Compound  Space group  Functional  Result
orthorhombic Ag₂SnTe₃ (silver tin telluride)  Cmc2₁, #36  r²SCAN+rVV10  per-atom electron population of the occupied Ag(4d) states 9.9; DOS-weighted average of E − E_VBM over occupied Ag 4d states -4.05 eV; per-atom electron population of the occupied Sn(5s) states 1.4; DOS-weighted average of E − E_VBM over occupied Sn 5s states -8.37 eV; per-atom electron population of the occupied Sn(5p) states 2.2; per-atom electron population of the occupied Te(5s) states 1.8
tetragonal Pd-Au-Bi compound Pd₉AuBi₂  P4/mmm, #123  r2SCAN  per-atom electron population of the occupied Pd(4d) states 9.4; barycentre of the filled part of the Pd 4d band referenced to the Fermi energy -2.41 eV; per-atom electron population of the occupied Au(5d) states 9.7; barycentre of the filled part of the Au 5d band referenced to the Fermi energy -3.83 eV; per-atom electron population of the occupied Bi(6s) states 1.7; barycentre of the filled part of the Bi 6s band referenced to the Fermi energy -11.15 eV
YRh2Sn  P4/mmm  r2SCAN  per-atom electron population of the occupied Y(4d) states 2.1; barycentre of the filled part of the Y 4d band referenced to the Fermi energy -3.41 eV; per-atom electron population of the occupied Rh(4d) states 8.4; barycentre of the filled part of the Rh 4d band referenced to the Fermi energy -2.83 eV; per-atom electron population of the occupied Sn(5s) states 1.3; barycentre of the filled part of the Sn 5s band referenced to the Fermi energy -8.51 eV
monoclinic Bi₂Sn₄Se₇ (bismuth tin selenide)  C2/m, #12  r²SCAN+rVV10  per-atom electron population of the occupied Se(4p) states 4.5; barycentre of the filled part of the Se 4p band referenced to the Fermi energy -3.17 eV
tetragonal Ba₂RhSbN  P4/mmm, #123  r²SCAN+rVV10  per-atom electron population of the occupied Ba(5p) states 6.0; barycentre of the filled part of the Ba 5p band referenced to the Fermi energy -13.37 eV; per-atom electron population of the occupied Rh(4d) states 7.9; barycentre of the filled part of the Rh 4d band referenced to the Fermi energy -2.21 eV; per-atom electron population of the occupied Sb(5s) states 1.8; barycentre of the filled part of the Sb 5s band referenced to the Fermi energy -8.39 eV
Ni15Zn4Al  P4/mmm  r2SCAN  per-atom electron population of the occupied Ni(3d) states 8.9; barycentre of the filled part of the Ni 3d band referenced to the Fermi energy -1.90 eV; per-atom electron population of the occupied Zn(3d) states 10; barycentre of the filled part of the Zn 3d band referenced to the Fermi energy -7.26 eV; per-atom electron population of the occupied Al(3p) states 2.5; barycentre of the filled part of the Al 3p band referenced to the Fermi energy -4.31 eV
monoclinic CsRbTcO₄ (cesium rubidium technetium oxide)  P2₁/m, #11  r2SCAN  per-atom electron population of the occupied O(2p) states 4.9; DOS-weighted average of E − E_VBM over occupied O 2p states -4.70 eV
CrAsO4  Cmmm  r²SCAN+U  per-atom electron population of the occupied O(2p) states 4.9; DOS-weighted average of E − E_VBM over occupied O 2p states -4.05 eV